| Crystal | Symmetry | Method | Remark | Shortest U–neighbor distance in the first coordination shell [angstrom] | Longest U bond length in the first coordination shell [angstrom] |
|---|---|---|---|---|---|
| monoclinic cesium uranyl tetrachloride | #12 | r²SCAN | doubtful: two programs disagree under PBEsol | 1.781 | 1.781 |